Calculated properties

Sn5Ga3Ba2 (C222, orthorhombic), Pb at the Sn position (site 1 of 4), 1 in 15 by optB88-vdW (remark: doubtful: it includes the strain energy of another functional's geometry) => energy of substitution 0.17 eV
MgHg2ZnTe4 (R3m), (11-20) surface, 4.5 Å film by r2SCAN meta-GGA => VBM depth below vacuum 5.51 eV
Hf3N4 (R-3m), (11-20) surface, 6.8 Å film by DFT (PBEsol) => VBM depth below vacuum 3.89 eV
Ta7NbN4 (P3m1), neutral Ta vacancy (site 1 of 7), 48-atom cell, from the pure elements by MACE-MPA-0 (machine-learned potential) => formation enthalpy 2.76 eV
ordered Mg0.125Zn0.875S0.625Se0.375 (Cm, monoclinic), neutral Zn vacancy (site 7 of 7), 32-atom cell by EV93 => computed widest band gap in the vicinity of the Fermi level 2.598 eV, computed energy gap between occupied and unoccupied states 0.000 eV
Ni3B (I-4, tetragonal) by r²SCAN+rVV10 => DOS within ~0.4 eV of E_F 0.824 states/eV per atom
LaCaPTe (R3m, rhombohedral) by mBEEF (remark: doubtful: it includes the strain energy of another functional's geometry) => E_form -1.75 eV/atom
SrLiAs (Pnma, orthorhombic), (010) surface plane, 11.2 Å film by HSE06 hybrid DFT => mean nearest-neighbour distance 2.776 Å, height difference between the highest and lowest nuclei in the film 10.93 Å, minimum interatomic distance 2.582 Å
ZnPb2O2Cl2 (C2/m, monoclinic) by TASK => average electron effective mass 0.50 mₑ
Ni3PdRu2GeSi2 (Amm2, orthorhombic) by PET-OMat-S (machine-learned potential) => incompressibility 206 GPa
In2CuAgTe3S (Cm, monoclinic) by N12 => average volume per atom 29.0 Å³/atom
Ta2CuO6 (P-1, triclinic) by DFT (PBEsol) (remark: not the ground state) => Θ_D (elastic) 380.1 K
ordered Sr2Sb0.5As0.5 (P4/mmm, tetragonal) by HSE12 => DOS within ~0.4 eV of E_F 0.388 states/eV per atom
V2Se3 (C2/m, monoclinic), neutral Se vacancy (site 1 of 3), 30-atom cell, V-rich by r²SCAN+D3(BJ) (remark: doubtful) => formation enthalpy 1.31 eV
In3P2As (Pmm2, orthorhombic), Ge at the As position, 1 in 4 by PET-MAD-S 1.6+D3(BJ) (machine-learned potential) => energy of substitution 1.48 eV
ordered InAs0.2Sb0.8 (C2/m, monoclinic), neutral Sb vacancy (site 1 of 2), 30-atom cell, from the pure elements by PET-OMat-S (machine-learned potential) => formation enthalpy 0.10 eV
OsTiSr2O6 (Fm-3m, cubic), neutral Os vacancy, 40-atom cell, from the pure elements by SevenNet-l3i5 (machine-learned potential) => formation enthalpy 1.70 eV
InBaP (Pnma, orthorhombic) by r2SCAN meta-GGA => E_form -0.96 eV/atom
CrCo2In (Fm-3m) by r2SCAN meta-GGA => DOS within ~0.4 eV of E_F 1.056 states/eV per atom, spin polarisation of the electronic states near the Fermi level 15.42 %, largest atomic spin magnetic moment 2.208 μB
BiCs2F6 (Fm-3m, cubic) by DFT (PBEsol) => average volume per atom 22.4 Å³/atom
Mo2VTiN4 (P3m1, trigonal), Mn at the vanadium position, 1 in 4 by r²SCAN+rVV10 => energy of substitution 1.73 eV
Ga3Al5P8 (Amm2), neutral P vacancy (site 6 of 6), 32-atom cell by EV93 (remark: doubtful) => M_tot per cell 1.001 μB
HgS (Pmmn), (100) surface, 8.4 Å film by DFT (PBEsol) => computed direct gap E_g,dir 0.922 eV; vs experiment: bulk HgS (α (cinnabar, hexagonal), P3121): band gap 2.0 eV
ZnPdAgSi2 (C2, monoclinic) by HSE06 hybrid DFT => average volume per atom 16.9 Å³/atom